| formula | space group | case | functional | remark | result |
|---|---|---|---|---|---|
| amorphous mixed oxide of indium, gallium and zinc in the atomic proportions 1:4:1 | - | O atom (neighbours Ga at 1.83 Å (which has 4 O), Ga at 1.89 Å (5 O), Zn at 2.16 Å (4 O); 2.3 Å from the defect) at an O vacancy holding two H (charge 0; as two H on metals; the missing O was bonded to 3 Ga; nearest metals Ga at 1.8 Å, Ga at 2.0 Å, Ga at 2.4 Å, Ga at 2.8 Å and Zn at 3.2 Å) | DFT (r2SCAN) | not checked against measurements; a learned potential made the glass; with the core hole its sign may differ | initial-state O 1s core-level binding energy shift relative to the O average in the defect-free film -0.25 eV; initial-state contribution to the O 1s binding energy shift, referenced to the same atom with no defect present -0.36 eV |
| Hf(OEt)4 adsorbed on Si(100)-(2×1), with one H on each dimer atom | - | molecular adsorbate, areal density 0.42 nm⁻² | rev-vdW-DF2//r2SCAN+rVV10 | not checked against measurements; counts from the monomer, though the vapour can be largely dimers | adsorbate binding energy E$_{b}$ (more negative = stronger binding) -0.60 eV |
| alumina | R$\bar{3}$c | corundum-type, isotropic in-plane tensile strain in (0001), zero stress normal to the plane | DFT (r2SCAN) | past the first instability in r2SCAN | stiffness of the softest long-wavelength acoustic mode at 16% biaxial strain -21.8 GPa |
| single O$_{2}$ molecule in an interstitial position in amorphous 1:3 In-Zn oxide | - | site next to a void, relaxing at q = 0 to triplet O$_{2}$ with one O–Zn bond of 2.27 Å and no metal bond on the other O | HISS | a learned potential made the glass; not checked against measurements, and a related check on crystals missed; one site in one model | E$_{c}$ − ε(-/0) 1.42 eV |